Computed values

[r²SCAN] Co₃Mo₂WP₃ (Amm2): volume = 12.0 Å³ per atom
[GGA-PBE] beta-AlGaO₃: volume = 10.2 Å³ per atom